Compound  Case  Functional  Remark  Q_Bader of W (ground state) [e]  Bader atomic charge q(W) in the core-hole final state, hole charge counted [e]
bare W(110)  surface W atom (bonded to 10 W, and to B of the adsorbate; level with the adsorbate-free surface's top heavy atom) beside the adsorbed product of the step BCl3 → BCl2* + Cl*, coverage 0.88 per nm²  r2SCAN on r2SCAN+rVV10 geometries  the product may have lower forms  0.15  -0.48